Simulation summary

According to PBEsol, the Pt2NiZn(1 0 0) surface [#139] (film 9.7 angstroms in thickness) has a net spin moment of 0.23 μB per atom.
At the r²SCAN+rVV10 level, the (110) surface of ScNi2Al [Fm-3m] (6.3 Å film) shows a computed E_g of 0.00 eV.
At the HSEsol+SOC level, the AuAsO4(1 0 0) surface [#82] (film 12.1 angstroms in thickness) shows a computed E_g of 3.35 eV.
At the LDA level, the YAgS2(1 0 0) surface [#10] (film 19.4 angstroms in thickness) (remark: doubtful: it includes the strain energy of another functional's geometry) shows a surface energy of 0.46 J/m2.